Simulation summary

Crystal & Space group & System & Method & Remark & Result \\
\hline
ZnSO4 & Pnma & As substituting for O (site 2 of 3), 3.12% As & SCAN0 & doubtful & theoretical largest Eg near the Fermi energy 3.453 eV \\
ZrNb₃C₃ & R3m & neutral Zr vacancy, periodic cell with 28 atoms & r2SCAN-L & - & density of states within about 0.4 eV of the Fermi energy 0.533 states/eV per atom \\
ScIn₄GaN₆ & Cm & neutral Sc antisite on the In site (site 3 of 4), 36-atom supercell, referenced to the pure elements & r2SCAN+D3(BJ) & doubtful: it includes the strain energy of another functional's geometry & ΔEf -3.63 eV \\
ZnGaBi & F-43m & neutral H interstitial, 24-atom cell, from the pure elements & optB88-vdW & doubtful: it includes the strain energy of another functional's geometry & ΔEf 0.74 eV \\
YSi₂ & Fddd & - & HSE06 hybrid DFT & - & density of states within about 0.4 eV of the Fermi energy 0.329 states/eV per atom \\
Be₂Ge₂PAs₃ & C2 & - & MACE-MPA-0+D3(BJ) (machine-learned potential) & - & Voigt–Reuss–Hill shear modulus 44.30 GPa; Young's modulus (Voigt–Reuss–Hill average) 114.3 GPa; Hill-averaged Poisson ratio 0.290; longitudinal wave velocity of the polycrystalline aggregate 5.702 km s⁻¹; vt (polycrystal) 3.102 km s⁻¹; θD from elastic constants 386.8 K \\
Mg₂ZnO₃ (010) & Cmmm & 12.7 Å slab & HSE06 hybrid DFT & - & mean distance to the closest neighbouring atom 2.103 Å; separation of the film's two opposite outermost atomic planes 10.60 Å; minimum interatomic distance 2.086 Å \\
Ca₂HfO₄ (100) & Pbam & 8.5 Å slab & HSE06 hybrid DFT & - & electron affinity χ 3.12 eV \\